{"formula": "monoclinic HfO2", "sg": "P21/c", "case": "C on O's site next to Ta on Hf's site, charge 0, spin 1/2, on the O site with 4 Hf at a mean 2.20 Å, about C1 symmetry, nucleus: Ta with 6 O at 1.96 to 2.26 Å and 1 C at 2.03 Å, part of the defect, 2.03 Å from the atom with the most spin", "xc": "HSE06", "remark": "transition-metal guests' couplings missed their lab check; this charge is never the stable one; the PAW potential made test molecules' isotropic parts too large; the isotropic part lacks core polarization; in a test radical the isotropic part was over 25% off the all-electron value", "isotropic hyperfine coupling constant of ¹⁸¹Ta [MHz]": -66.2}
{"formula": "4H-silicon carbide", "sg": "P6_3mc, hexagonal", "case": "Ta in an interstitial position (Ta_i), 4H polytype, charge +2, spin 1/2, about Cs symmetry, nucleus: Ta with 6 C at 2.03 to 2.50 Å and 5 Si at 2.26 to 2.51 Å, part of the defect and with the most spin", "xc": "DD-PBE0 on HSE06 geometries", "remark": "transition-metal guests' couplings missed their lab check; much of the isotropic part may be the PAW potential's error; the PAW potential made test molecules' isotropic parts too large; the orbital term is left out, and may be large; the isotropic part lacks core polarization", "isotropic hyperfine coupling constant of ¹⁸¹Ta [MHz]": -188}
{"formula": "sapphire (alumina)", "case": "substitutional Ta on the Al site (TaAl), charge -3, spin 1/2, about C1 symmetry, nucleus: Ta with 6 O at 2.10 to 2.24 Å, part of the defect and with the most spin", "xc": "HSE06", "remark": "transition-metal guests' couplings missed their lab check; this charge is never the stable one; much of the isotropic part may be the PAW potential's error; the PAW potential made test molecules' isotropic parts too large; the orbital term is left out, and may be large; the isotropic part lacks core polarization; in a test radical the isotropic part was over 25% off the all-electron value", "isotropic hyperfine coupling constant of ¹⁸¹Ta [MHz]": -185}